Simulation summary

PBEsol gives Ti2MoCN2 in Imm2, #44 a formation energy of -1.20 eV/atom.